amorphous InGaZnO$_{4}$ generated with a cooling rate of 3 K/ps, O atom (bonded to 1 In, 1 Ga and 2 Zn; 2.64 Å from the defect) at an O vacancy holding one H (charge -1; as H on metal; the missing O was bonded to 2 Ga and 2 Zn; nearest metals Zn at 1.3 Å, Zn at 1.6 Å, Ga at 2.3 Å, In at 2.8 Å and Ga at 3.2 Å)
functional: LAK on r2SCAN geometries
remark: such values missed their lab check; a learned potential made the glass; it may ionize in a larger cell; metals trap two of the electrons, and in HSE06 such forms are almost never as stable as charge +1
¹⁷O quadrupolar coupling constant C_Q: -2.83 MHz